First-principles data

When Pb₃CdTe₄ (space group Pmmm, #47) (-1% biaxial strain in the (001) plane) is calculated with PET-OMAD-S (machine-learned potential), the strain energy is 1.547 meV per atom and the direction-averaged in-plane stress σip (positive for tension) is -0.794 GPa.
We ran SCAN on GeSi₆C (space group R3m, #160) (at 10 GPa) and found that its density of states N(E) averaged over approximately EF ± 0.2 eV is 0.035 states/eV per atom.
When Ag₃Ga (space group Pm3̄m, #221) is calculated with DFT-PBEsol, the density of states N(E) averaged over approximately EF ± 0.2 eV is 0.320 states/eV per atom, the mean magnitude of the group velocity on the Fermi surface is 11.05 10⁵ m/s, the Voigt–Reuss–Hill shear modulus is 26.90 GPa, the Young's modulus (Voigt–Reuss–Hill average) is 74.66 GPa, the elastic stiffness constant C11 is 126.7 GPa and the elastic stiffness constant C12 is 102.8 GPa.
When zinc-blende aluminium phosphide (space group F4̄3m, #216) (+0.5% biaxial strain in the (110) plane) is calculated with DFT (r2SCAN), the mass density is 2.333 g/cm^3, the average nearest-neighbor distance is 2.372 Å, the minimum distance from Al to its nearest neighbors is 2.372 Å, the longest center-to-vertex distance in the Al coordination polyhedron is 2.378 Å and the relative change in the (110) interplanar spacing is -0.291 %. Experimentally, unstrained AlP (cubic, F-43m) has a density of 2.4 g/cm³ (300 K).